Calculated properties

* Zn8O2(BO3)3(OH)3 (space group R32): r2SCAN + SOC valence spin splitting 3 meV, conduction spin splitting 0.00 meV
* IrAuS2 (space group P63/mmc, #194): r2SCAN + SOC valence spin splitting 0.00 meV, valence spin splitting coefficient α 0.00 eV Å, conduction spin splitting 0.00 meV, conduction spin splitting coefficient α 0.00 eV Å
* C8H5ClN4 (space group P-1, #2): r2SCAN + SOC valence spin splitting 0.00 meV, valence spin splitting coefficient α 0.00 eV Å, conduction spin splitting 0.00 meV, conduction spin splitting coefficient α 0.00 eV Å
* C14H15NO2 (space group P-1, #2): r2SCAN + SOC valence spin splitting 0.00 meV, valence spin splitting coefficient α 0.00 eV Å, conduction spin splitting 0.00 meV, conduction spin splitting coefficient α 0.00 eV Å
* GaRb3F6 (space group P-1, #2): r2SCAN + SOC valence spin splitting 0.00 meV, valence spin splitting coefficient α 0.00 eV Å, conduction spin splitting 0.00 meV, conduction spin splitting coefficient α 0.00 eV Å
* BaAsH (space group P21/m, #11): r2SCAN + SOC valence spin splitting 0.00 meV, valence spin splitting coefficient α 0.00 eV Å, conduction spin splitting 0.00 meV, conduction spin splitting coefficient α 0.00 eV Å
* Bi2PaRb (space group R-3m, #166): r2SCAN + SOC valence spin splitting 0.00 meV, valence spin splitting coefficient α 0.00 eV Å, conduction spin splitting 0.00 meV, conduction spin splitting coefficient α 0.00 eV Å
* Li5BrO6 (space group C2/m, #12): r2SCAN + SOC valence spin splitting 0.00 meV, valence spin splitting coefficient α 0.00 eV Å, conduction spin splitting 0.00 meV, conduction spin splitting coefficient α 0.00 eV Å
* RhRb4SbCl12 (space group P4/mmm, #123): r2SCAN + SOC valence spin splitting 0.00 meV, valence spin splitting coefficient α 0.00 eV Å, conduction spin splitting 0.00 meV, conduction spin splitting coefficient α 0.00 eV Å
* CsHICl (space group Pm): r2SCAN + SOC valence spin splitting 0.00 meV, conduction spin splitting 0.00 meV
* C16H18CdN12O2S2 (space group P-1, #2): r2SCAN + SOC valence spin splitting 0.00 meV, valence spin splitting coefficient α 0.00 eV Å, conduction spin splitting 0.00 meV, conduction spin splitting coefficient α 0.00 eV Å
* C14H13N3O2 (space group P-1, #2): r2SCAN + SOC valence spin splitting 0.00 meV, valence spin splitting coefficient α 0.00 eV Å, conduction spin splitting 0.00 meV, conduction spin splitting coefficient α 0.00 eV Å